Simulation summary

HgZn<sub>2</sub>S<sub>2</sub>Te (No. 156), P<sub>Te</sub> center (next to 4 Zn), substitution level 1/8
functional: LDA
remark: doubtful: it includes the strain energy of another functional's geometry
substitution energy E<sub>sub</sub>: 0.3 eV

intermetallic V<sub>7</sub>Co (No. 229), Zr<sub>V</sub> center (next to 8 V), substitution level 1/28
functional: r2SCAN+rVV10
substitution energy E<sub>sub</sub>: 1.5 eV

W<sub>2</sub>MoGe<sub>3</sub>Si<sub>3</sub> (No. 42), Zn<sub>Si</sub> center (next to 1 Ge, 4 Mo, 4 Si and 1 W), substitution level 1/12
functional: r2SCAN
substitution energy E<sub>sub</sub>: 1.0 eV

Cu<sub>2</sub>HgSiS<sub>4</sub> (No. 31), Ga<sub>Hg</sub> center, substitution level 1/4
functional: HSE06
remark: doubtful: it includes the strain energy of another functional's geometry
substitution energy E<sub>sub</sub>: 0.3 eV

MgAl2O4 spinel (Fd-3m), In substituting for Al, 1 in 16
functional: PBEsol
substitution energy E<sub>sub</sub>: 4.5 eV

ordered In<sub>0.5</sub>Ga<sub>0.5</sub>N (No. 6), Pb<sub>In</sub> center (site 2 of 3), substitution level 1/6
functional: PBEsol
substitution energy E<sub>sub</sub>: 2.0 eV

rubidium lanthanum thallium iodide RbLaTl2I6 (R3), In substitutional on Tl (InTl) (site 1 of 2), 1 out of 6
functional: PBEsol
substitution energy E<sub>sub</sub>: 0.4 eV

cesium potassium osmium oxide (Cs<sub>2</sub>K<sub>2</sub>OsO<sub>4</sub>) (No. 12), In<sub>Os</sub> center, substitution level 1/4
functional: PET-OMat-S (machine-learned potential)
substitution energy E<sub>sub</sub>: -0.1 eV

intermetallic LiBaBi (No. 194), Sn<sub>Bi</sub> center, substitution level 1/8
functional: PET-OMAD-S (machine-learned potential)
substitution energy E<sub>sub</sub>: 1.2 eV

T′-La2CuO4 (I4/mmm), Nb substituting for La, 1 in 10
functional: r2SCAN+SOC
remark: doubtful: it includes the strain energy of another functional's geometry
substitution energy E<sub>sub</sub>: 0.7 eV

hafnium zinc nitride (Hf<sub>4</sub>ZnN<sub>3</sub>) (No. 194), C<sub>N</sub> center (site 2 of 2), substitution level 1/18
functional: r2SCAN
substitution energy E<sub>sub</sub>: 1.2 eV

In<sub>6</sub>Ga<sub>2</sub>As<sub>5</sub>Sb<sub>3</sub> (No. 8), Sn<sub>Sb</sub> center (site 2 of 3), substitution level 1/6
functional: PET-OMAD-S+D3(BJ) (machine-learned potential)
substitution energy E<sub>sub</sub>: 0.6 eV

intermetallic PdGaAl (No. 107), Zn<sub>Ga</sub> center, substitution level 1/9
functional: PBEsol
substitution energy E<sub>sub</sub>: -0.2 eV

La<sub>2</sub>Ru<sub>2</sub>CGe<sub>2</sub> (No. 12), Ca<sub>La</sub> center, substitution level 1/8
functional: PBEsol
substitution energy E<sub>sub</sub>: 0.7 eV

Ca<sub>2</sub>GeS<sub>4</sub> (No. 40), Sn<sub>Ge</sub> center, substitution level 1/4
functional: HSE06
remark: doubtful: it includes the strain energy of another functional's geometry
substitution energy E<sub>sub</sub>: 0.3 eV

BaCu4As2 (R-3m), S substituting for As, 1 in 8
functional: PBEsol
substitution energy E<sub>sub</sub>: -0.4 eV

intermetallic Ag<sub>3</sub>Zn<sub>4</sub>Al<sub>2</sub> (No. 12), Cu<sub>Ag</sub> center (next to 2 Ag, 4 Al and 6 Zn), substitution level 1/12
functional: PBEsol
substitution energy E<sub>sub</sub>: 0.0 eV

intermetallic LaY<sub>2</sub>Ir<sub>7</sub>Cu<sub>2</sub> (No. 12), Lu<sub>Y</sub> center, substitution level 1/6
functional: PBEsol
substitution energy E<sub>sub</sub>: 0.0 eV

potassium actinium chloride (KAcCl<sub>4</sub>) (No. 123), Cs<sub>K</sub> center, substitution level 1/4
functional: PBEsol
substitution energy E<sub>sub</sub>: 0.1 eV

scandium platinum silicide (Sc<sub>3</sub>Pt<sub>7</sub>Si<sub>4</sub>) (No. 2), Zr<sub>Sc</sub> center (16-fold site), substitution level 1/6
functional: PBEsol
substitution energy E<sub>sub</sub>: 0.3 eV

Sc5Ge3 (P63/mcm), Mo substituting for Sc (8-fold site), 1 in 20
functional: PET-OMat-S (machine-learned potential)
substitution energy E<sub>sub</sub>: 1.4 eV

2H-NbS2 (P63/mmc), Ge substituting for S, 1 in 16
functional: SevenNet-l3i5 (machine-learned potential)
remark: doubtful: it includes the strain energy of another functional's geometry
substitution energy E<sub>sub</sub>: 1.6 eV

intermetallic VWSn (No. 139), Ta<sub>V</sub> center, substitution level 1/10
functional: r2SCAN
substitution energy E<sub>sub</sub>: 0.3 eV

intermetallic TiPd<sub>2</sub> (No. 139), In<sub>Ti</sub> center, substitution level 1/9
functional: PBEsol
substitution energy E<sub>sub</sub>: 0.6 eV